Computed values

Compound, Space group, Functional, Vibrational free energy (50 K) [meV/atom], Vibrational free energy (100 K) [meV/atom], Vibrational free energy (200 K) [meV/atom], Vibrational free energy (298 K) [meV/atom], Vibrational free energy (600 K) [meV/atom], Vibrational free energy (1000 K) [meV/atom]
Li2B3O4F3, "P2_12_12_1, #19", DFT (r2SCAN), 107, 105, 98, 86, 21, -114
Sc3GaO, "Cmcm, #63", DFT (r2SCAN), 43, 41, 29, 7, -102, -305
NiSnSbO6, "C2/c, #15", r2SCAN+U, 68, 66, 58, 42, -42, -209
Ca6PdO8, "Fm-3m, #225", DFT (r2SCAN), 59, 58, 50, 35, -51, -222
Mn2NbO3(PO4), "Cm, #8", r2SCAN+U, 77, 75, 65, 49, -36, -202
Hg2CdTe3, Cc, r2SCAN+rVV10, 13, 2, -35, -84, -278, -595
MgTiSiO5, Cc, DFT (r2SCAN), 84, 83, 77, 64, -7, -155
SnClF (tin(II) chloride fluoride), "Pnma, #62", r2SCAN+rVV10, 28, 23, -1, -35, -183, -438
Nb2Co2InSb, "I-42d, #122", DFT (r2SCAN), 36, 33, 18, -8, -128, -347
Ca3In2As4, Pnnm, r2SCAN+rVV10, 27, 22, 1, -32, -176, -426
BaTiO3 (barium titanium oxide), "P2_1/m, #11", DFT (r2SCAN), 62, 59, 46, 25, -76, -265
Mg2ScCr3Se8, "R-3m, #166", DFT (r2SCAN), 33, 30, 12, -16, -144, -374
LiLa4CuO8, "Cmmm, #65", DFT (r2SCAN), 54, 51, 39, 18, -84, -277
Na2ZnGeO4, "Pc, #7", DFT (r2SCAN), 62, 60, 50, 31, -62, -242
Ca4AsNSe, "I4mm, #107", DFT (r2SCAN), 36, 32, 13, -15, -145, -377
P (phosphorus), "P-3m1, #164", r2SCAN+rVV10, 53, 51, 39, 19, -82, -273